crystal  space group  case  functional  remark  result
alpha-quartz silicon dioxide  -  interstitial Fe atom (Fe_i), net magnetization 3 μB (q = +1), 4 μB (q = 0), metastable geometry for q = 0  DD-r2SCAN  from an extrapolated curve; such barriers missed their lab check, and real ones can be far lower  classical capture barrier from the configuration-coordinate curves (electron capture at charge +1) 0.09 eV
clean Mo(110)  -  Cl atom (in Cl3W; bonded to W, and to 2 Mo of the surface; Cl-W 2.68 Å, Cl-surface Mo 2.60 to 2.68 Å) of the adsorbed product of the step WCl4* → WCl3* + Cl* (earlier: WCl5 dissociates at its bond to Cl), coverage = 0.89/nm2  RPBE ΔSCF on r2SCAN+rVV10 geometries  not checked against measurements; the product may have lower forms  core-level Cl 2p3/2 binding-energy shift (relative to Cl bonded to H in gaseous HCl, after adding the adsorbate-free surface's work function) -4.04 eV
monoclinic ZrO2  P21/c  La on Zr's site, charge +2, spin 3/2, about C1 symmetry, nucleus: Zr with 7 O at 2.01 to 2.35 Å, 6.66 Å from the atom with the most spin  PBEsol on HSE06 geometries  a lower, rearranged state exists  quadrupole coupling eQVzz/h of ⁹¹Zr -42.8 MHz; net spin on the atom (in its Voronoi cell) -0.010 electrons
H-terminated Si(100)-(2×1), one H per dimer atom  -  etch step Cl2(g) → Cl (on a further Si) + Cl (on the site's own Si and its neighbour Si), with the surface's Si-Si parted (the first reaction of Cl2 near the Si-H end group's bond of (*Si)2(*SiH)SiH), 1.18 nm² supercell  r2SCAN+rVV10  -  Cl-Cl distance at the transition state (a bond that the reaction breaks) 2.25 Å; lower bound on the transition state's imaginary frequency 135 cm-1
O-vacancy defect near the interface of an amorphous ZrO2 film on amorphous Al2O3  -  site in the amorphous Al2O3 film, 4.2 Å off interface 2, CN = 3 (Al)  hybrid DFT (HSE06)  one site in one model  net spin moment (charge state +2) 0.00 μB; shortest distance across the vacancy, Al-Al (charge state +2) 2.99 Å
hydroxylated α-Al2O3(0001) surface with 15.3 bridging OH groups per nm²  -  C atom (in a molecule with no bond to the surface; bonded to H, O and 2 C) of intact adsorbed iPrOH, coverage = 0.73/nm2  HSE06 ΔSCF on r2SCAN+rVV10 geometries  not checked against measurements  core-level C 1s binding-energy shift (relative to C bonded to H, O and 2 C in gaseous iPrOH) -1.08 eV
the reaction SiH4* → SiH3* + H* on Ru(0001) precovered with 7.9 O per nm²  -  1.02 nm² cell  harmonic transition-state theory on optB88-vdW//rev-vdW-DF2  the same calculation in rev-vdW-DF2 missed its lab check on clean surfaces' barriers  log10 of the backward rate constant in s⁻¹ (300 °C, per site at unit coverages) 12.8; log10 of the reaction probability per collision from the gas (300 °C, if the layer doesn't block it) 0.0
rutile stannic oxide  P42/mnm  vacant Sn site (Va_Sn), charge -2, spin 1, about Ci symmetry, nucleus: Sn with 6 O at 1.96 to 2.10 Å, 3.83 Å from the atom with the most spin, mean of 2 alike  DD-PBE0 on HSE06 geometries  this charge is never the stable one  net spin on the atom (in its Voronoi cell) 0.000 electrons
indium gallium zinc oxide  R3m  Ti-on-In substitution (Ti_In), ordered cell, defect charge +1, defect density 1e20 cm⁻³, relaxation time approximation at 300 K, scattering by free carriers not included  PBEsol (partly with r2SCAN force constants) + T-matrix and Boltzmann transport  the same calculation in r2SCAN missed its lab check on dopants that give free carriers; the defect's scattering is probably a little low; the change in the bonds probably reaches beyond the atoms calculated; the real, disordered material conducts heat much less well  phonon frequency (below which 50% of the heat is carried) 1.5 THz; phonon mean free path (below which 50% of the heat is carried) 230 nm
HfCl4 adsorption complex on clean Cu(100)  -  adsorbed without dissociation, 0.99/nm²  vdW-DF2  the same calculation in r2SCAN+rVV10 missed its lab check  adsorption energy (negative if bound) -0.37 eV
AlHMe2 adsorbed on hydroxylated monoclinic HfO2(-111), with 2.3 terminal OH and 2.3 bridging OH per nm²  -  adsorbed without dissociation, 0.76/nm²  rev-vdW-DF2//r2SCAN+rVV10  not checked against measurements; counts from the monomer, though the vapour can be largely dimers; a bond of the surface opens  adsorption energy (negative if bound) -2.25 eV
germanium  -  interstitial Fe atom (Fe_i), q = +1, 3 unpaired spins, without phonon-carrier scattering  HSE06 (partly with r2SCAN force constants) + T-matrix and Boltzmann transport  the same calculation in r2SCAN missed its lab check on dopants that give free carriers; leaves out scattering by the defect's spin or reorientation; rough, as its electronic state depends on the k-points; rough, as an atom is too loosely held to be harmonic  threshold defect concentration (lowering the lattice thermal conductivity at 300 K by 10%) 6.5e+18 cm⁻³; threshold defect concentration (lowering the lattice thermal conductivity at 300 K by 50%) 1.5e+20 cm⁻³
amorphous 2:3:1 indium-gallium-zinc oxide  -  O atom (neighbours Ga at 1.84 Å (which has 3 O), Ga at 1.88 Å (4 O), In at 2.48 Å (6 O); 3.01 Å from the defect) at an O vacancy (charge +1; the missing O was bonded to 1 In and 2 Ga; nearest metals Ga at 1.8 Å, In at 2.3 Å, Ga at 2.6 Å, Ga at 3.4 Å and Ga at 3.8 Å)  DFT (r2SCAN)  not checked against measurements; a learned potential made the glass; this form is never the stable one in HSE06  isotropic ¹⁷O hyperfine coupling -46.2 MHz; principal ¹⁷O hyperfine value (smallest in size) -32.8 MHz; principal ¹⁷O hyperfine value (middle in size) -33.3 MHz; principal ¹⁷O hyperfine value (largest in size) -72.4 MHz
pristine (100) surface of TiN  -  reaction InMe3 → C3H8In* + H* (by C-H scission, on the surface's metal atoms; InMe3 = trimethylindium), in-plane cell area 1.16 nm², pressure of the gas 10 Pa  transition-state theory on rev-vdW-DF2//r2SCAN+rVV10  this method missed its lab check on sticking probabilities; with estimated vibrations  Arrhenius activation energy of the reaction from the adsorbed state (250 °C) 1.67 eV; log10 of the rate constant of the reaction from the adsorbed state in s⁻¹ (250 °C) -3.7; log10 of the reverse rate constant in s⁻¹ (250 °C) 6.5; log10 of the reaction probability per collision (250 °C) -11.8
gaseous HfPh(OMe)3  -  name: trimethoxo(phenyl)hafnium  ωB97X-D3(BJ)  -  Hf-C distance (center to ligand) 2.240 Å; Hf-O distance (center to ligand) 1.926 Å; smallest C-Hf-O angle 105 degrees; largest C-Hf-O angle 106 degrees; smallest O-Hf-O angle 112 degrees; largest O-Hf-O angle 113 degrees
second transition state in the aqueous cleavage of the Ge-Ge bond of Ge(OH)3-GeH3 (a cluster model of germanium) by F⁻  -  3 further explicit waters, etchant at 1 mol/L, associative path; at this point: Ge-Ge breaks  ωB97M-V/SMD//B3LYP-D4  -  Ge-Ge Wiberg bond order (bond to the leaving group) 0.13; intrinsic atomic orbital charge on the central Ge 1.78 e; intrinsic atomic orbital charge on the leaving Ge -0.34 e